Simulation summary

At the rev-vdW-DF2//r²SCAN+rVV10 level, methanethiol adsorbed on amorphous SiO2 with 4.1 OH per nm² (1.45 nm² cell) (remark: not checked against measurements; one patch of a glass that a learned potential made; the slab has a lower form) shows a molecular ΔE<sub>ads</sub> (negative for binding) of -0.67 eV.
According to RPBE//r²SCAN+rVV10, butylsilane adsorbed on bare Cu(111) surface (surface cell area 0.88 nm²) (remark: not checked against measurements) has a molecular ΔE<sub>ads</sub> (negative for binding) of 0.77 eV.